The (1 0 0) face of PtPdGe2 (platinum palladium germanide) (space group Pmn21, No. 31) (5.5 Å film) was studied in AM05, where its density of states N(E) averaged over approximately EF ± 0.2 eV equals 0.509 states/eV per atom.

Within PET-OMAD-S (machine-learned potential), the (1 1 0) face of Ti-Nb-Ru compound TiNbRu2 (space group Fm-3m, No. 225) (4.4 Å film) is found to have a γ_surf of 2.11 J/m2.